Calculated properties

| formula | symmetry | method | per-atom electron population of the occupied N(2p) states | occupied N 2p band centre relative to the VBM [eV] |
|---|---|---|---|---|
| C₃₀H₂₂N₈O₂ | P1̄ | r2SCAN+rVV10 | 3.5 | -3.60 |